{"formula": "InGaZnO₄ with an amorphous structure", "case": "O atom (bonded to 2 Ga and 1 Zn; 3.51 Å from the defect) at an O vacancy holding two H (charge +2; as one H on metal and a hydroxyl; the missing O was bonded to 2 Ga and 1 Zn; nearest metals Ga at 1.8 Å, Ga at 1.9 Å, Zn at 2.5 Å, Zn at 3.9 Å and Ga at 3.9 Å)", "xc": "r2SCAN", "remark": "such values missed their lab check; a learned potential made the glass", "quadrupole coupling C_Q of ¹⁷O [MHz]": 4.85, "field-gradient asymmetry η": 0.44}